CsReF₈ [P4/nmm] / DFT (r2SCAN) / electron m* (∥ c): 5.2 m₀
Ag2PtBr8 [C2/m] / r2SCAN+rVV10 / conduction-band effective mass at 22° from [101]: 0.62 m₀ / conduction-band effective mass at 5° from [101̄]: 4.3 m₀ / electron m* (∥ b): 5.8 m₀
MgGe2Br6 [C2/m] / r2SCAN+rVV10 / electron m* (∥ b): 0.32 m₀ / conduction-band effective mass at 25° from [101]: 0.41 m₀ / conduction-band effective mass at 16° from [101̄]: 4.5 m₀
Na2LiAsS4 [I-42m] / DFT (r2SCAN) / in-plane (ab) electron effective mass: 0.62 m₀ / electron m* (∥ c): 0.84 m₀
RbSb₂ [C2/m] / r2SCAN+rVV10 / electron m* (∥ b): 0.21 m₀ / conduction-band effective mass normal to the (001) plane: 0.49 m₀ / electron effective mass along [100]: 0.99 m₀
Fr₃NpF₆ [C2/m] / DFT (r2SCAN) / effective electron mass at 9° to the a* axis: 0.39 m₀ / electron m* (∥ b): 0.42 m₀ / effective mass mn* for electrons 9° away from the c axis: 0.47 m₀
KRa₂Ni₂F₉ [R3m] / r2SCAN+U / in-plane (ab) electron effective mass: 6.8 m₀
Cs2Co2PtSe4 [Fmmm] / r2SCAN+rVV10 / electron effective mass along [100]: 0.87 m₀ / electron m* (∥ b): 2.1 m₀ / electron m* (∥ c): 4.0 m₀
KLiSO4 [P31c] / DFT (r2SCAN) / in-plane (ab) electron effective mass: 0.60 m₀ / electron m* (∥ c): 0.65 m₀
RbNaCo₂Cl₈ [P1] / r2SCAN+U+rVV10 / effective electron mass at 6° to the a direction: 36 m₀
LaSe₂ [P2₁/c] / r2SCAN+rVV10 / electron m* (∥ b): 0.36 m₀ / electron effective mass along a direction 2° from the reciprocal axis c*: 0.36 m₀ / effective electron mass at 2° to the a direction: 0.61 m₀
Ba₂(CN₂)BrCl [Cm] / r2SCAN+rVV10 / electron m* (∥ b): 0.49 m₀ / conduction-band effective mass at 17° from [101]: 0.57 m₀ / conduction-band effective mass along the [101̄] axis: 0.69 m₀